gaseous IrHF3, name: trifluorohydridoiridium; binary-encounter-Bethe (BEB) theory on Hartree-Fock orbitals with an ωB97M-V threshold (remark: not checked against measurements; its ionization threshold is unsure; Hartree-Fock's electronic state may differ from DFT's); σ_ion (total, electron impact, 12 eV): 0.0296 Å²; σ_ion (total, electron impact, 15 eV): 0.180 Å²; σ_ion (total, electron impact, 20 eV): 1.03 Å²; σ_ion (total, electron impact, 30 eV): 3.48 Å²; σ_ion (total, electron impact, 50 eV): 6.03 Å²; σ_ion (total, electron impact, 70 eV): 7.07 Å²
wurtzite Zn0.67Mg0.33O:Sc with 4.17% cation-site substitution and 2.08% of cation sites vacant for charge compensation, stress-free, one quasi-random Zn29Mg16Sc2O48 cell, single domain; r²SCAN+rVV10 (remark: functionals disagree widely); clamped-ion term e33^(0): -0.43 C m⁻²; relaxed-ion minus clamped-ion piezoelectric constant e33: 2.32 C m⁻²
zinc blende GaN with Be on 16.7% of the cation sites and Sn on 16.7% of the cation sites, stress-free, one quasi-random Ga32Be8Sn8N48 cell; DFT (LDA) (remark: not checked against measurements); lattice parameter a: 4.447 Å
Mg-Ta co-doped wurtzite AlN with 16.7% Mg and 8.33% Ta on the cation sites, (0001) film at +2% biaxial strain, one quasi-random Al36Mg8Ta4N48 cell; DFT (PBEsol) (remark: not checked against measurements); static k value perpendicular to the c-axis at fixed strain: 9.42; κ_33 (static, fixed strain): 12.06
dimerized Si(100)-(2×1) surface saturated with one H atom per dimer atom, reaction Si-H* + Ru(C6H6)(chd) → Si-Ru(C6H6)(chd·H)* (Ru(C6H6)(chd) = (benzene)(1,3-cyclohexadiene)ruthenium), 1.18 nm² cell, gas at 10 Pa; transition-state theory on r²SCAN+rVV10 (remark: this method missed its lab check on sticking probabilities; a lower path may exist; with estimated vibrations); Arrhenius activation energy at 250 °C, relative to the adsorbed state: 1.37 eV; log10 of the pre-exponential factor for the reaction from the adsorbed state in s⁻¹ at 250 °C: 12.4; decadic logarithm of the rate coefficient in s⁻¹ for reaction out of the adsorbed state at 250 °C: -0.8; decadic logarithm of the reverse reaction rate constant, k in s⁻¹, at 250 °C: 1.2; log10 of the forward turnover frequency in s⁻¹ at 250 °C, neglecting the reverse reaction: -9.5
amorphous HfAl2O5, one He atom, at one cell's lowest site, centred 2.35 Å from the nearest atom of the undisturbed glass, closest contact He to O 2.44 Å, at rest; r²SCAN+rVV10 (remark: a learned potential made the glass); atoms-in-molecules (AIM) charge on helium: -0.03 e; maximum atomic displacement of the glass: 0.10 Å; strain energy E_strain of the host glass: 0.03 eV
sulfur–tantalum neutral-atom pair in isolation, lowest electronic state found, relative to the separate atoms; scalar-relativistic LDA (remark: not checked against measurements); E_int at R = 0.25 Å: 10774.4 eV; E_int at R = 0.3 Å: 6848.8 eV; E_int at R = 0.35 Å: 4573.9 eV; E_int at R = 0.4 Å: 3168.9 eV; E_int at R = 0.45 Å: 2238.8 eV; E_int at R = 0.5 Å: 1602.9 eV
gaseous Si(NMe2)(OMe)3, name: (dimethylamino)trimethoxysilane; ωB97M-V//ωB97X-D3(BJ); cation energy change on optimisation from the neutral molecule's geometry: -0.69 eV
the reaction NiCl* → Ni* + Cl* on δ-Ni2Si(100); non-spin-polarized r²SCAN+rVV10//rev-vdW-DF2 in VASP (remark: the same calculation in rev-vdW-DF2 missed its lab check; these minima needn't be the lowest); activation barrier of the forward step, referenced to the local minimum just before the saddle point: 0.335 eV; E_TS − E(local minimum just after the TS): 0.016 eV
the reaction SiF4* → SiF3* + F* on Si-terminated NiSi2(111); RPBE//rev-vdW-DF2 (remark: not checked against measurements); ΔE_rxn (species adsorbed separately): -0.44 eV
gaseous Si(OMe)3(O2CH), name: (formato)trimethoxysilane; binary-encounter-Bethe (BEB) theory on Hartree-Fock orbitals with an ωB97M-V threshold (remark: not checked against measurements); electron collisional ionisation rate coefficient in a Maxwellian plasma with kT_e = 2 eV: 1.5e-16 m³/s; electron collisional ionisation rate coefficient in a Maxwellian plasma with kT_e = 3 eV: 1.7e-15 m³/s; electron collisional ionisation rate coefficient in a Maxwellian plasma with kT_e = 5 eV: 1.5e-14 m³/s; electron collisional ionisation rate coefficient in a Maxwellian plasma with kT_e = 10 eV: 9.8e-14 m³/s
the gas-phase ion-pair formation e⁻ + InMe(OSiMe3) → In(OSiMe3)⁺ + CH3⁻ + e⁻; PBE0-D3(BJ)//ωB97X-D3(BJ) (remark: not checked against measurements); thermodynamic threshold (T = 0 K): 8.98 eV